Compound, Symmetry, Theory, Fröhlich coupling constant α of the more strongly coupled carrier (r2SCAN phonons)
ThH2Br2, P-3m1, "r2SCAN's bands and phonons, by Fröhlich's formula", 3.1
BeTe, F-43m, "r2SCAN's bands and phonons, by Fröhlich's formula", 0.20